When the gas-phase dissociative electron attachment e⁻ + PH2(hmds) → PH2⁻ + hmds (hmds: bis(trimethylsilyl)amido) is calculated with r²SCAN-D4//ωB97X-D3(BJ) (remark: not checked against measurements), the thermochemical threshold energy at 0 K is 1.93 eV.
When the gas-phase dissociative ionization e⁻ + Co(NH2)(cod) → Co(NH2)⁺ + cod + 2 e⁻ (cod: 1,5-cyclooctadiene) is calculated with B2GP-PLYP-D3(BJ)//ωB97X-D3(BJ) (remark: not checked against measurements; spin-contaminated), the thermochemical threshold energy at 0 K is 9.05 eV.
We ran PBE0-D3(BJ)//ωB97X-D3(BJ) on the gas-phase dissociative electron attachment e⁻ + SbMe2(OiPr) → SbMe2⁻ + OiPr (remark: not checked against measurements) and found that its thermochemical threshold energy at 0 K is 2.09 eV.
We ran CCSD(T)//ωB97X-D3(BJ) on the gas-phase dissociative electron attachment e⁻ + SiCl2(OSiMe3) → SiCl(OSiMe3) + Cl⁻ (remark: not checked against measurements) and found that its thermochemical threshold energy at 0 K is -0.79 eV.
When the gas-phase ion-pair formation e⁻ + IrCp(N2) → Ir(N2)⁺ + Cp⁻ + e⁻ is calculated with CCSD(T)//ωB97X-D3(BJ) (remark: not checked against measurements), the thermochemical threshold energy at 0 K is 10.06 eV.
We ran CCSD(T)//ωB97X-D3(BJ) on the gas-phase ion-pair formation e⁻ + SePhCl → SePh⁺ + Cl⁻ + e⁻ (remark: not checked against measurements) and found that its thermochemical threshold energy at 0 K is 7.26 eV.
When the gas-phase dissociative electron attachment e⁻ + YH(NEtMe)2 → Y(NEtMe)2 + H⁻ is calculated with B2GP-PLYP-D3(BJ)//ωB97X-D3(BJ) (remark: not checked against measurements), the thermochemical threshold energy at 0 K is 2.47 eV.
When the gas-phase dissociative electron attachment e⁻ + SbMe2Ph → SbMe2⁻ + Ph is calculated with PBE0-D3(BJ)//ωB97X-D3(BJ) (remark: not checked against measurements), the thermochemical threshold energy at 0 K is 2.10 eV.
We ran B2GP-PLYP-D3(BJ)//ωB97X-D3(BJ) on the gas-phase dissociative ionization e⁻ + Sb(NMe2)2 → Sb(NMe2) + NMe2⁺ (rearranged) + 2 e⁻ (remark: not checked against measurements; a ground state's spin is unsure) and found that its thermochemical threshold energy at 0 K is 7.82 eV.
When the electron-induced loss of a singly charged fluorine cation from gas-phase TaF5(AsH3) leaving neutral TaF4(AsH3) and 2 free electrons is calculated with CCSD(T)//ωB97X-D3(BJ) (remark: not checked against measurements), the thermochemical threshold energy at 0 K is 23.53 eV.
We ran CCSD(T)//ωB97X-D3(BJ) on the gas-phase dissociative ionization e⁻ + B(CH2tBu)Cl2 → BCl2⁺ + CH2tBu + 2 e⁻ (remark: not checked against measurements) and found that its thermochemical threshold energy at 0 K is 11.74 eV.
When the gas-phase dissociative electron attachment e⁻ + Ta(CH2SiMe3)Cl4 → Ta(CH2SiMe3)Cl3⁻ + Cl is calculated with B2GP-PLYP-D3(BJ)//ωB97X-D3(BJ) (remark: not checked against measurements; a ground state's spin is unsure), the thermochemical threshold energy at 0 K is 2.67 eV.